According to PET-MAD-S 1.6 (machine-learned potential), a neutral W-on-Ir antisite in Nb6WIr intermetallic [Amm2, No. 38] (32-atom cell, from the pure elements) has a defect formation energy of 1.28 eV.
According to HSE06 hybrid DFT, a neutral O interstitial in nickel zinc carbide (Ni6Zn2C) [P4/mmm, No. 123] (36-atom cell) (remark: doubtful: the average over energy may be far from the value at the Fermi level itself, and can even change the other way) has an average DOS within approximately ±0.4 eV of the Fermi level of 0.285 states/eV per atom.
According to HISS+SOC, the (11-20) surface of HgAsP [R3m] (5.2 Å film) has a computed E_g (direct) of 1.668 eV.
At the TM level, Y on the Ba site in barium bismuth selenide (Ba4BiSe2) [I4_1/amd, No. 141] (1 in 16) (remark: doubtful: it includes the strain energy of another functional's geometry) shows a substitution energy E_sub of 1.10 eV.
At the DFT (PBEsol) level, lanthanum uranium tungsten boride (LaUW2B8) [Amm2, No. 38] shows a cell volume per atom of 10.7 Å³/atom.
At the r2SCAN meta-GGA level, the (311) surface of IrSn2 [Fm-3m] (9.6 Å film) shows a work function φ of 4.69 eV.
At the DFT (PBEsol) level, the (010) surface of FeSbSe [P21/c] (12.1 Å film) shows an E_surf of 1.16 J/m2.
At the DFT (PBEsol) level, a (010)-oriented film of TiRh2 intermetallic (about 12 Å thick, with Ta for the outermost Ti) shows a work function φ of 4.97 eV.
According to HSE12, ordered Cs0.5K0.5NaTe [P-3m1, No. 164] has a computed band-gap energy of 2.98 eV.
At the r2SCAN meta-GGA level, HfTiPt2Se6Te2 [P1] (remark: doubtful: it includes the strain energy of another functional's geometry) shows a formation energy per atom of -0.80 eV/atom.
According to r2SCAN meta-GGA, the (100) surface of V3Mo4 [I4/mmm] (4.6 Å film) has a computed band-gap energy of 0.00 eV.
According to r2SCAN meta-GGA, As substituting for P in InGaPSb [I212121] (1 in 8) has a lattice parameter a of 6.007 Å, a lattice parameter b of 6.028 Å, a c of 12.02 Å, an avg. dopant–NN distance (4 neighbors) of 2.553 Å and a per-atom volume change ΔV/V_0 of 0.709 %.
At the PET-OMAD-S (machine-learned potential) level, Cu8Au [Immm] shows a cell volume per atom of 12.1 Å³/atom.
According to MACE-MPA-0 (machine-learned potential), Ta5VPt2 intermetallic [P-4m2, No. 115] has a bulk modulus K of 280 GPa.
According to HSE06 hybrid DFT, the (11-20) surface of LaPdAuAg [R3m] (11.5 Å film) has an average DOS within approximately ±0.2 eV of the Fermi level of 0.367 states/eV per atom.
According to HSE06 hybrid DFT, the (101) face of CoPt5 intermetallic [P4/mmm, No. 123] (10.6 Å film) has an average DOS within approximately ±0.2 eV of the Fermi level of 0.500 states/eV per atom, a spin polarization around the Fermi energy of -23.17 % and a highest spin moment of any atom of 2.441 μ_B.
At the DFT (PBEsol) level, ordered Sn0.4Si0.2Ge0.4 [P1, No. 1] shows a lattice parameter a of 4.209 Å, a lattice parameter b of 5.970 Å and a c of 11.17 Å.
At the DFT (PBEsol) level, Li6BiSb [C2/m] shows a hole effective mass (harmonic mean over directions) of 0.338 m0 and a mixing enthalpy with respect to P63/mmc Li3Bi and P63/mmc Li3Sb of 0.984 meV per atom.
According to HSE06 hybrid DFT, Y2Pt3PdCd2 intermetallic [Cm, No. 8] has an average DOS within approximately ±0.4 eV of the Fermi level of 0.342 states/eV per atom.
According to r2SCAN meta-GGA, YAgSnPbS4 [P2/m, No. 10] has a formation energy per atom of -1.00 eV/atom.
At the r2SCAN meta-GGA level, Sc on the Zr site in ZrGe2O6 [C2/c, No. 15] (1 in 4) shows a total spin magnetic moment of the cell of 1 μ_B.
At the PET-OMat-S (machine-learned potential) level, Zr on the La site in MgLaPd2Ga intermetallic [I-4m2, No. 119] (1 in 5) shows a substitution energy E_sub of 0.98 eV.
At the r2SCAN meta-GGA level, a neutral Zn-on-Mg antisite (next to 2 Ba, 9 Mg and 1 Zn) in BaMg11Zn intermetallic [P-1, No. 2] (26-atom cell) shows an average DOS within approximately ±0.4 eV of the Fermi level of 0.424 states/eV per atom.
At the r2SCAN+rVV10 level, the (11-20) face of Co3Pd2Ni3 intermetallic [R3m, No. 160] (6.4 Å film) shows an average DOS within approximately ±0.2 eV of the Fermi level of 0.844 states/eV per atom, a spin polarization around the Fermi energy of -63.36 % and a highest spin moment of any atom of 2.145 μ_B.